Computed values

Compound; Symmetry; Theory; Remark; Result
K2MnIrO6; R3, #146; r2SCAN; -; "volumetric mass density 5.01 g/cm3; decomposition energy ΔEd (compound minus competing phases) 62 meV per atom; cohesive energy Ec 4.41 eV per atom"
LiCoP3O9; P2_1, #4; r²SCAN+U; the magnetic order is undecided; "largest atom-resolved magnetic moment 2.64 μ_B; saturation magnetisation μ_0M_s 0.23 T"
Os7Ir5; R-3, #148; r2SCAN; -; "volumetric mass density 22.49 g/cm3; decomposition energy ΔEd (compound minus competing phases) 84 meV per atom; cohesive energy Ec 7.63 eV per atom; Fermi-level density of states 0.89 per eV per atom"
CaMgAsH; P4/nmm, #129; DD-RSH-CAM with spin-orbit coupling; -; calculated Eg^dir − Eg (DD-RSH-CAM) 0.53 eV
Cs2SrBr2Cl2; I4/mmm; HSEsol; -; E_form -2.27 eV per atom
LiLuSn; F-43m; r2SCAN; -; average volume per atom 22.4 A^3/atom
WNi3; P63/mmc; r2SCAN; -; K0 265 GPa
NaEuZnO3; P63mc; r2SCAN; -; average volume per atom 13.7 A^3/atom
NaTaSe2; P-6m2, #187; r2SCAN; -; E_form -1.08 eV per atom
N3Cl; Cmc2_1, #36; r²SCAN+D4; -; average volume per atom 18.9 A^3/atom
NaEuAlNbO6; Cm, #8; r2SCAN; -; average volume per atom 11.1 A^3/atom
BaGeF6; R-3m, #166; r2SCAN; -; calculated band gap 6.98 eV